HSE06 ΔSCF on r2SCAN+rVV10 geometries gives an F atom (bonded to W; one of 2 alike) of intact adsorbed WF6 on bare m-HfO₂(001) surface (adsorbate coverage of 0.95 per nm²) (remark: its lab check passed, but had no case like this; the surface is metastable, as it has a lower form; at best metastable, as a reacted form is lower; a bond of the surface opens; less sure, as electrons probably drifted into a level that the hole pulls down) an EB(F 1s) (adsorbate-free surface E_vac = 0, calibrated to one experimental line) of 692.05 eV.